Formula, System, Method, Result
the third transition state in the aqueous cleavage of the Si-O bond of Si(NH2)2(OH)-OSiH3 (a cluster model of silicon oxynitride) by HF2⁻ with NH4⁺, "3 further explicit waters, etchant at 1 mol/L, its parts already together, associative path; at this point: Si-F forms", ωB97M-V/SMD//B3LYP-D4, "Wiberg bond index (WBI) for the Si-O bond to the departing group 0.66; IAO partial charge of the central Si 1.87 e; IAO partial charge of the leaving oxygen atom -1.03 e; WBI(Si–F, forming) 0.11"
intermediate in the aqueous cleavage of the Si-O bond of Si(OH)2-O in the ring Si(OH)2O(SiH2O)4 (a cluster model of SiO2) by OH⁻ with N(CH3)4⁺, "3 further explicit waters, etchant at 1 mol/L, its parts already together, associative path; at this point: adduct", ωB97M-V/SMD//B3LYP-D4, Wiberg bond index (WBI) for the Si-O bond to the departing group 0.52; IAO partial charge of the central Si 1.84 e; IAO partial charge of the leaving oxygen atom -1.01 e
second transition state in the aqueous cleavage of the Si-O bond of SiF3-OGa(OH)2(H2O) (a cluster model of a silicate of Ga) by HF, "3 further explicit waters, etchant at 1 mol/L, associative path; at this point: H transfer", ωB97M-V/SMD//B3LYP-D4, Wiberg bond index (WBI) for the Si-O bond to the departing group 0.65; IAO partial charge of the central Si 2.06 e; IAO partial charge of the leaving oxygen atom -0.91 e
"intermediate of the aqueous Si(OSiH3)(OH)2-OSiH3 + OH⁻ reaction (Si–O cleavage, SiO2 cluster model)", "1 further explicit water, etchant at 1 mol/L, associative path; at this point: adduct", ωB97M-V/SMD//B3LYP-D4, Wiberg bond index (WBI) for the Si-O bond to the departing group 0.51; IAO partial charge of the central Si 1.85 e; IAO partial charge of the leaving oxygen atom -1.01 e
the fourth transition state in the aqueous cleavage of the Si-O bond of Si(OSiH3)2(O⁻)-OSiH3 (a cluster model of SiO2 in an alkali) by water (helped by H3PO4), "3 further explicit waters, etchant at 1 mol/L, associative path; at this point: Si-O breaks", ωB97M-V/SMD//B3LYP-D4, Wiberg bond index (WBI) for the Si-O bond to the departing group 0.23; IAO partial charge of the central Si 1.88 e; IAO partial charge of the leaving oxygen atom -0.86 e
fourth transition state in the aqueous cleavage of the Si-O bond of Si(NH2)3-OSiH3 (a cluster model of silicon oxynitride) by F⁻ with NH4⁺, "3 further explicit waters, etchant at 1 mol/L, its parts already together, associative path; at this point: Si-O breaks", ωB97M-V/SMD//B3LYP-D4, Wiberg bond index (WBI) for the Si-O bond to the departing group 0.09; IAO partial charge of the central Si 1.84 e; IAO partial charge of the leaving oxygen atom -1.05 e
first transition state for HF-assisted hydrolysis of the Si–O bond in Si(OSiH3)3-OH (SiO2 cluster model) in aqueous solution, "3 further explicit waters, etchant at 1 mol/L, associative path; at this point: Si-O forms and 3 H transfers", ωB97M-V/SMD//B3LYP-D4, "Wiberg bond index (WBI) for the Si-O bond to the departing group 0.59; IAO partial charge of the central Si 1.88 e; IAO partial charge of the leaving oxygen atom -0.75 e; WBI(Si–O, forming) 0.47"
first transition state for Si-O bond cleavage by F⁻ in the SiO2 cluster model Si(OSiH3)F2-OSiH3 in water, "6 further explicit waters, etchant at 1 mol/L, associative path; at this point: Si-F forms", ωB97M-V/SMD//B3LYP-D4, "Wiberg bond index (WBI) for the Si-O bond to the departing group 0.75; IAO partial charge of the central Si 2.03 e; IAO partial charge of the leaving oxygen atom -1.01 e; WBI(Si–F, forming) 0.15"
second intermediate in the aqueous cleavage of the Si-O bond of Si(OH)3-OB(OH)2 (a cluster model of borosilicate glass) by two HF, "3 further explicit waters, etchant at 1 mol/L, its parts already together, associative path; at this point: adduct", ωB97M-V/SMD//B3LYP-D4, Wiberg bond index (WBI) for the Si-O bond to the departing group 0.35; IAO partial charge of the central Si 1.94 e; IAO partial charge of the leaving oxygen atom -0.71 e; WBI of the newly formed Si–F bond 0.53
third intermediate in the aqueous cleavage of the Si-O bond of SiF3-OSiH3 (a cluster model of SiO2) by water (helped by acetic acid), "3 further explicit waters, etchant at 1 mol/L, associative path; at this point: adduct", ωB97M-V/SMD//B3LYP-D4, Wiberg bond index (WBI) for the Si-O bond to the departing group 0.38; IAO partial charge of the central Si 1.96 e; IAO partial charge of the leaving oxygen atom -0.84 e
second transition state in the aqueous cleavage of the Si-O bond of Si(OH)3-OSO2OH (a cluster model of SiO2 in sulfuric acid) by HO2⁻ (keeping its O-O bond), "3 further explicit waters, etchant at 1 mol/L, associative path; at this point: 2 H transfers", ωB97M-V/SMD//B3LYP-D4, Wiberg bond index (WBI) for the Si-O bond to the departing group 0.50; IAO partial charge of the central Si 1.86 e; IAO partial charge of the leaving oxygen atom -0.96 e
"TS1 for H3O⁺ acid hydrolysis of the Si-O bond in Si(OSiH3)(OH)2-OSiH3, a SiO2 cluster model, in water", "2 further explicit waters, etchant at 1 mol/L, associative path; at this point: Si-O forms and H transfer", ωB97M-V/SMD//B3LYP-D4, "Wiberg bond index (WBI) for the Si-O bond to the departing group 0.51; IAO partial charge of the central Si 1.89 e; IAO partial charge of the leaving oxygen atom -0.92 e; WBI(Si–O, forming) 0.28"